Simulation summary

Calculations on an Y dopant on a Ta site in L21 TaCo₂Al (on 1 of 8 sublattice sites) with DFT (PBEsol) yield an energy of substitution of 0.55 eV. Calculations on a Cl dopant on a Se site in HgZnSe₂ (space group #115) (on 1 of 16 sublattice sites) with DFT (PBEsol) (remark: doubtful) yield an energy of substitution of 0.17 eV. With DFT (PBEsol), we obtain for a Ga dopant on a Mo site in powellite (calcium molybdate) (on 1 of 4 sublattice sites) (remark: doubtful: it relaxed to a cell whose proportions differ from the given one's by over 8%) an energy of substitution of 8.11 eV. Calculations on a Li dopant on a Pd site in Ti₆PdAu (space group #200) (on 1 of 4 sublattice sites) with TM (remark: doubtful: it includes the strain energy of another functional's geometry) yield an energy of substitution of 2.66 eV. With OFR2, we obtain for a Se dopant on a S site in sulfur trioxide (SO₃) (space group #14) (on 1 of 8 sublattice sites) (remark: doubtful: it includes the strain energy of another functional's geometry) an energy of substitution of 2.76 eV. Calculations on an Al dopant on a Ga site (4-fold site) in Y₂Ir₄NiGa₃ (space group #21) (on 1 of 9 sublattice sites) with PET-MAD-S 1.6 (machine-learned potential) yield an energy of substitution of -0.45 eV. Calculations on a Mo dopant on a Nb site in Nb₈Fe₂PdSb₄ (space group #5) (on 1 of 16 sublattice sites) with r2SCAN meta-GGA yield an energy of substitution of 0.73 eV. Calculations on a Na dopant on a Ti site in δ-titanium nitride (on 1 of 27 sublattice sites) with AM05 (remark: doubtful: it includes the strain energy of another functional's geometry) yield an energy of substitution of 3.63 eV. With PET-MAD-S 1.6 (machine-learned potential), we obtain for a Ti dopant on a Zr site in Zr₂AuGe₂ (space group #127) (on 1 of 12 sublattice sites) an energy of substitution of 0.69 eV. With OFR2, we obtain for a Hf dopant on a Sc site (10-fold site) in Sc₃FeSi₃ (space group #12) (on 1 of 18 sublattice sites) (remark: doubtful: it includes the strain energy of another functional's geometry) an energy of substitution of -0.05 eV. With PET-MAD-S 1.6 (machine-learned potential), we obtain for a Pb dopant on a Sb site in half-Heusler ZrRuSb (on 1 of 8 sublattice sites) an energy of substitution of 1.57 eV. With r2SCAN meta-GGA, we obtain for a Sc dopant on an Al site (site 1 of 5) in Ga₃Al₅N₇P (space group #156) (on 1 of 15 sublattice sites) an energy of substitution of -0.50 eV. With r2SCAN meta-GGA, we obtain for Au substituting for Pd in ZrPdAs (space group P63/mmc) (1 in 12) an energy of substitution of 1.21 eV. With HSE06 hybrid DFT, we obtain for a Ta dopant on an Al site in CaTi2O4-type magnesium aluminate (on 1 of 12 sublattice sites) (remark: doubtful: it includes the strain energy of another functional's geometry) an energy of substitution of 4.75 eV. Calculations on a Pb dopant on an Al site (next to 2 N) in Ga₃Al₂N₂As₃ (space group #8) (on 1 of 8 sublattice sites) with HSE06 hybrid DFT (remark: doubtful: it includes the strain energy of another functional's geometry) yield an energy of substitution of 2.28 eV. With vdW-DF2, we obtain for a Cd dopant on a Cu site in BaCuBi (space group #187) (on 1 of 8 sublattice sites) (remark: doubtful: it includes the strain energy of another functional's geometry) an energy of substitution of 0.16 eV. Calculations on a Sc dopant on a vanadium site in B2 VRu (space group #221) (on 1 of 16 sublattice sites) with DFT (PBEsol) yield an energy of substitution of -0.82 eV. With MACE-MPA-0 (machine-learned potential), we obtain for an In dopant on a Ga site (site 2 of 2) in Ti₁₂ZnGa₃ (space group #123) (on 1 of 6 sublattice sites) an energy of substitution of 0.91 eV. Calculations on Sr substituting for Na (site 2 of 2) in Na2LiScCl6 (space group R3) (1 in 6) with DFT (PBEsol) yield an energy of substitution of -0.53 eV. With r2SCAN+D3(BJ), we obtain for Ir substituting for In in β-InSe (space group P63/mmc) (1 in 16) (remark: doubtful) an energy of substitution of 3.03 eV. With PET-OMat-S (machine-learned potential), we obtain for a Rh dopant on a W site in monoclinic tungsten diphosphide (on 1 of 12 sublattice sites) an energy of substitution of 0.62 eV. With optB86b-vdW, we obtain for a Mo dopant on a Ta site in Ta₂Mn₃Ge (space group #166) (on 1 of 8 sublattice sites) (remark: doubtful: it includes the strain energy of another functional's geometry) an energy of substitution of 0.54 eV. With HSE06 hybrid DFT, we obtain for Pd substituting for Al in Ti5Al2C3 (space group R-3m) (1 in 8) an energy of substitution of 0.38 eV. With PET-OMat-S+D3(BJ) (machine-learned potential), we obtain for a C dopant on a P site in enargite-type copper selenophosphate (on 1 of 4 sublattice sites) an energy of substitution of 2.30 eV. With rVV10, we obtain for a Ge dopant on an Ag site in AgNCO (space group #11) (on 1 of 8 sublattice sites) an energy of substitution of 0.88 eV. With r2SCAN+SOC, we obtain for a Hg dopant on a Cd site in wurtzite-stannite copper cadmium tin sulfide (on 1 of 4 sublattice sites) (remark: doubtful: it includes the strain energy of another functional's geometry) an energy of substitution of 1.09 eV. With r2SCAN meta-GGA, we obtain for an Ag dopant on a Cu site in rhombohedral LaCuO₃ (on 1 of 8 sublattice sites) an energy of substitution of 2.18 eV. Calculations on La substituting for Ba in BaCaPtAl (space group R3m) (1 in 7) with DFT (PBEsol) yield an energy of substitution of -0.08 eV. With DFT (PBEsol), we obtain for a Ge dopant on a Zn site in La₃Pd₄Zn₄ (space group #12) (on 1 of 12 sublattice sites) an energy of substitution of -0.57 eV. Calculations on a N dopant on an O site (site 2 of 3) in NaGeSbO₅ (space group #15) (on 1 of 20 sublattice sites) with MACE-MPA-0 (machine-learned potential) yield an energy of substitution of 4.73 eV. Calculations on a Cd dopant on a Bi site in Ca₄Bi₂Sb (space group #122) (on 1 of 8 sublattice sites) with r2SCAN+D3(BJ) yield an energy of substitution of 0.71 eV. Calculations on a Zn dopant on a Si site in vanadium disilicide (VSi₂) (space group #153) (on 1 of 18 sublattice sites) with r2SCAN meta-GGA yield an energy of substitution of 0.97 eV.